Simulation summary

Formula	Case	Functional	Remark	ΔE_r (each adsorbed species calculated separately) [eV]
bond scission of adsorbed MoOCl2 that gives MoOCl* and Cl* on molybdenum (111)	-	rev-vdW-DF2	this method puts whole depositions too far uphill	-0.14
the reaction Ru(Me-amd)* + H* → Ru* + HMe-amd* on Al-terminated RuAl(100)	HMe-amd: N,N'-dimethylacetamidine, Me-amd: N,N'-dimethylacetamidinate	optB88-vdW//rev-vdW-DF2	this method puts whole depositions too far uphill	-0.16